Simulation summary

SO2 in Fm-3m, #225
functional: HSE06+D3(BJ)
remark: doubtful: it includes the strain energy of another functional's geometry
total energy with respect to the Aea2 structure: 1922 meV/atom